Simulation summary

DFT (r2SCAN) predicts that Mo₃Ir (Pm3̄n, No. 223) (uniaxial [111] strain of +1%) has a lowest Γ-point phonon frequency excluding acoustic modes (imaginary reported as negative) of 83.43 cm^-1. optPBE-vdW gives RbNaOsO₄ (I4̄, No. 82) a lowest Γ-point phonon frequency excluding acoustic modes (imaginary reported as negative) of 85.51 cm^-1.